Simulation summary

Task: estimate the optB88-vdW//rev-vdW-DF2 result for Si$_{3}$H$_{8}$(ads) → SiH$_{3}$SiH$_{2}$SiH$_{2}$(ads) + H(ads) on iPr-dad-precovered (0.6 nm⁻²) Ni/Si-terminated NiSi(111) (1.54 nm² cell, iPr-dad: 1,4-diisopropyl-1,4-diazabutadiene) (remark: not checked against measurements; an adsorbed state may be short-lived).
Answer: reaction energy for separately adsorbed reactants and products -1.15 eV